Simulation summary

Compound & Case & Functional & Gallium–arsenic separation along the bond to the leaving group [Å] & Magnitude of the unstable-mode frequency [cm⁻¹] \\
\hline
transition state 2 for oxidative attack of aqueous Br$_2$ on the Ga-As bond of the GaAs model cluster GaCl$_2$(H$_2$O)-AsH$_2$ & 3 further explicit waters, etchant at 1 mol/L, multistep oxidation; at this point: Ga-As breaks & B3LYP-D4/C-PCM & 3.508 & 81 \\